First-principles data

compound & space group & system & functional & remark & result \\
\hline
Al₃CuNiPt & No. 160 & - & PET-OMat-S (machine-learned potential) & - & compression modulus 105 GPa \\
D022-Ga₃Ti & - & neutral antisite Ti on the Ga sublattice (site 2 of 2), cell size N_atoms = 36 & DFT (PBEsol) & - & mean outward relaxation of the nearest neighbours around the defect -0.005 Å; greatest distance moved by any host atom 0.094 Å \\
RhKRbF₆ & No. 216 & neutral native F interstitial, cell size N_atoms = 36 & DFT (PBEsol) & doubtful & N(E) within ~0.4 eV of EF 0.465 states/eV per atom; spin polarization near the Fermi level -75.05 % \\
diindium pentatelluride (In₂Te₅) & No. 36 & two-dimensional structure, layer number N = 1 & PBE+D3(BJ) & - & formation energy from the elements -0.06 eV atom⁻¹ \\
Sn₃Si₅ & No. 6 & - & DFT (PBE) & - & volume per atom 25.7 Å3/atom \\
MnRu₃O₈ & No. 12 & neutral H at an interstitial site, cell size N_atoms = 24 & DFT (PBE) & - & N(E) within ~0.4 eV of EF 0.567 states/eV per atom; spin polarization near the Fermi level 8.02 %; total magnetization of the cell 3.537 μB; max. atomic spin moment ms 2.275 μB \\
TiVC2 & P4/mmm & - & PET-OMAD-S (machine-learned potential) & - & volume per atom 9.3 Å3/atom \\
ZnMg₃O₄ & No. 221 & - & DFT (PBE) & - & volume per atom 9.8 Å3/atom \\
cubic aluminum arsenide & - & In dopant on an Al site, substitution level 1/27 & DFT (PBE) & - & unit-cell edge length a 5.745 Å; average bond length at the dopant site (4 nearest neighbors) 2.623 Å; ΔV_atom/V_atom 0.832 % \\
h-zirconium ruthenium phosphide & - & As dopant on a P site (next to 3 Ru and 6 Zr), doped with 11.1% arsenic & DFT (PBE) & - & N(E) within ~0.4 eV of EF 0.536 states/eV per atom \\
corundum-type gallium oxide & - & (0001) face, film 6.8 angstroms in thickness & PET-MAD-S 1.6 (machine-learned potential) & - & surface energy per unit area 1.14 J/m2 \\
Ge₂SnSiO₈ & No. 1 & - & DFT (PBEsol) & - & unit-cell edge length a 5.005 Å; b lattice parameter 7.345 Å; c-axis length 10.22 Å; calculated density 3.712 g/cm^3; average nearest-neighbor distance 1.730 Å; mean Si–neighbor distance (4 nearest neighbors) 1.631 Å \\
GeBi2Te4 & R3m & sheet, 1 layer & vdW-DF2 & doubtful & ionization potential (IP) 4.83 eV \\
Ga₃PAs₂ & No. 44 & (0 1 0) face, film 17.8 angstroms in thickness & rVV10 & - & ionization potential (IP) 5.05 eV \\
GaAu & - & film with its surfaces parallel to the (001) planes, t ≈ 10 Å, outermost Ga atoms replaced with Zn & DFT (PBE) & - & average nearest-neighbor distance 2.621 Å; thickness t measured between outermost atomic centres 8.094 Å; distance from a substituent to the closest unsubstituted atom of the slab 2.573 Å \\
Ga₃P₂As & No. 8 & neutral antisite P on the As sublattice (site 2 of 2), cell size N_atoms = 36 & r2SCAN meta-GGA & - & mean outward relaxation of the nearest neighbours around the defect -0.060 Å; greatest distance moved by any host atom 0.066 Å \\